First-principles data

defect-free O site near the all-amorphous interface of HfO2 on InGaZnO4, 1.4 Å into the amorphous InGaZnO4 from interface 1, total charge +1, reaction: O-H → H on another O, sought towards the channel's middle by HISS (remark: one path at one site in one model; not checked against measurements) -> forward barrier 0.51 eV
a Si dangling bond (backed by three O) near the interface of SiO2 on Si(001), 3.1 Å into the amorphous SiO2 from interface 1, total charge 0, reaction: Si• + H2 → Si-H + H by RPBE (remark: one path at one site in one model; an end point may not be fully relaxed; the same calculation in HSE06 missed its lab check) -> forward barrier 0.56 eV